DFT results

formula	case	method	remark	result
Hf0.5Zr0.5O2 in the tetragonal P42/nmc phase with 6.25% barium and 12.5% niobium substitution on the cation sublattice	stress-free, one quasi-random Hf13Zr13Nb4Ba2O64 cell	GGA-PBEsol	the same calculation in r2SCAN+rVV10 missed its lab check; the tetragonal cell is distorted, and is tetragonal only on average	energy relative to the polar o-phase (Pca2_1) 1.1 meV per formula unit
amorphous indium zinc oxide with an atomic In:Zn ratio of 5:1	O atom (bonded to 4 In; 3.99 Å from the defect) at interstitial H (charge +1; as a hydroxyl; nearest metals Zn at 2.4 Å, In at 2.6 Å, Zn at 2.7 Å, In at 2.7 Å and In at 2.8 Å)	HSE06 on r2SCAN geometries	such values missed their lab check; a learned potential made the glass; the sign means little, as η is near 1	oxygen-17 quadrupolar coupling C_Q -1.84 MHz
short-circuited Hf(0001)/Pca2_1-Hf0.5Zr0.5O2(001)/Hf(0001) heterostructure	8 cation planes thick, ordered alloy, hcp Hf strained to fit the film, abrupt single-domain model, polarization counted from cubic fluorite	LDA on r2SCAN+rVV10 geometries	not checked against measurements; the electrode is strained by up to 5.1%	out-of-plane electric field E_film (negative if opposed to the polarization P) 3.1 MV/cm
amorphous indium gallium oxide with an atomic In:Ga ratio of 1:5	O atom (bonded to 2 In and 2 Ga; 2.77 Å from the defect) at interstitial H (charge -1; as H on metal; nearest metals Ga at 1.6 Å, Ga at 2.1 Å, In at 2.9 Å, Ga at 3.0 Å and Ga at 3.0 Å)	r²SCAN	such values missed their lab check; a learned potential made the glass; usually not the lowest form at this charge	oxygen-17 quadrupolar coupling C_Q -2.06 MHz; asymmetry parameter of the nuclear quadrupole interaction 0.36